Formula	Symmetry	Theory	Result
chalcopyrite CuAlSe2	I-42d	PBEsol	elastic stiffness c44 40.45 GPa; frequency of the highest optical mode at Γ in the computed cell 359.8 1/cm; VRH Poisson's ratio 0.323; longitudinal wave velocity of the polycrystalline aggregate 4.827 km s⁻¹; isotropic aggregate VS 2.469 km s⁻¹; Debye characteristic temperature from elastic data 296.9 K
tetragonal Al₂As₂InSb	I-4m2	PET-OMat-S+D3(BJ) (machine-learned potential)	elastic stiffness c44 39.55 GPa; VRH Poisson's ratio 0.286; Vickers hardness predicted by an empirical model 4.519 GPa; longitudinal wave velocity of the polycrystalline aggregate 4.677 km s⁻¹; isotropic aggregate VS 2.559 km s⁻¹; Debye characteristic temperature from elastic data 284.4 K
tetragonal MoTaW₂	P4/mmm	MACE-MPA-0 (machine-learned potential)	elastic stiffness c44 101.1 GPa; VRH Poisson's ratio 0.336; longitudinal wave velocity of the polycrystalline aggregate 5.506 km s⁻¹; isotropic aggregate VS 2.737 km s⁻¹; Debye characteristic temperature from elastic data 360.2 K
rhombohedral Al₂NP	R-3m	PET-OMAD-S (machine-learned potential)	elastic stiffness c44 96.67 GPa; VRH Poisson's ratio 0.347; longitudinal wave velocity of the polycrystalline aggregate 8.130 km s⁻¹; isotropic aggregate VS 3.939 km s⁻¹; Debye characteristic temperature from elastic data 578.4 K